| Compound | Case | Method | Remark | Result |
|---|---|---|---|---|
| zinc-blende boron nitride | Fe_B, charge +1, atom: N with 3 B at 1.56 Å and 1 Fe at 1.74 Å, 1.7 Å from the defect | DFT-r2SCAN | - | N Bader charge q (ground state) -1.82 e; Bader charge difference Δq of N (defective minus pristine crystal) 0.37 e |
| TiN(111) with NH adsorbed at 100% of the lattice positions that the next N atoms would occupy | surface N atom (bonded to 3 Ti, and to Al of the adsorbate; level with the adsorbate-free surface's top heavy atom) beside the adsorbed product of the step N-H* + AlMe2(OiPr) → N-AlMe(OiPr)* + CH4, coverage 1.08 per nm² | r2SCAN on r2SCAN+rVV10 geometries | an idealized termination; the product may have lower forms | ground-state q_Bader(N) -1.73 e; final-state Bader charge of N, including the core-hole charge -1.46 e |
| β-Si3N4(0001) with 6.0 NH2 and 6.0 NH per nm² | N atom (in C2H7NSi; bonded to 2 C and Si) of the adsorbed product of the step N-SiH(NMe2)2* + H → N-SiH(NMe2)* + HNMe2 (earlier: SiH(NMe2)3 binds at N-H and loses NMe2 as HNMe2), coverage 0.67 per nm² | r2SCAN on r2SCAN+rVV10 geometries | the product may have lower forms | ground-state q_Bader(N) -1.51 e; final-state Bader charge of N, including the core-hole charge -1.34 e; ground-state local spin moment of N 0.12 μ_B; site-resolved N spin moment after core-hole creation 0.05 μ_B; Bader electrons gained by the adsorbate upon core-hole creation (overestimates the charge transfer) 0.15 |
| alpha-gallium mononitride | Sc_Ga-Be_i, charge +2, atom: N with 1 Be at 1.63 Å, 3 Ga at 2.02 to 2.03 Å and 1 Sc at 2.16 Å, 1.6 Å from the defect | DFT-r2SCAN | - | N Bader charge q (ground state) -1.90 e; Bader charge difference Δq of N (defective minus pristine crystal) -0.29 e |
| an extra N atom in amorphous Ti35Si22N43 | in one cell, at the highest saddle of the easiest endless path, with nearby atoms Si 1.81, Ti 1.93, Ti 1.95, Si 1.98 Å away | DFT-r2SCAN | a learned potential made the glass | partial charge on nitrogen from Bader analysis -1.99 e; rough estimate of the partial volume of nitrogen 6.4 Å^3; shift in the cell's net magnetic moment on N addition 1.26 μ_B; maximum atomic displacement in the host (occurring for N) 1.12 Å |
| clean Ru(0001) | N atom (bonded to H and 2 C, and to Ru of the surface) of intact adsorbed HNEtMe, coverage 0.99 per nm² | r2SCAN on r2SCAN+rVV10 geometries | - | ground-state q_Bader(N) -1.14 e; final-state Bader charge of N, including the core-hole charge -1.21 e; Bader electrons gained by the adsorbate upon core-hole creation (overestimates the charge transfer) 0.47 |
| θ-TaN(0001), with a full layer of NH in the places of the next N | surface N atom (bonded to H and 3 Ta, and to Ta of the adsorbate; 0.1 Å above the adsorbate-free surface's top heavy atom; one of 2 alike) beside the adsorbed product of the step N-TaCl4* + H → N-TaCl3* + HCl (earlier: TaCl5 binds at N-H and loses Cl as HCl), coverage 1.12 per nm² | r2SCAN on r2SCAN+rVV10 geometries | an idealized termination; the program warned about the relaxation's electronic state; the product may have lower forms | ground-state q_Bader(N) -1.56 e; final-state Bader charge of N, including the core-hole charge -1.38 e |
| hydroxylated α-Al2O3(0001) surface with 5.1 terminal and 5.1 bridging OH groups per nm² | N atom (in C2H8N, which has no bond to the surface; bonded to 2 H and 2 C; donating 2 H bonds to O) of reacted HNMe2 (turned into C2H8N (with H from the slab, with no bond to the surface)), coverage 0.73 per nm² | r2SCAN on r2SCAN+rVV10 geometries | other products may be lower | ground-state q_Bader(N) -1.22 e; final-state Bader charge of N, including the core-hole charge -1.23 e; Bader electrons gained by the adsorbate upon core-hole creation (overestimates the charge transfer) 0.15 |